Computed values

r2SCAN+rVV10 run on AgCuHgSiS4 (I-4) finished: energy of formation = -0.46 eV per atom
r2SCANh run on MgZnTi2O6 (R3) finished: energy of formation = -2.98 eV per atom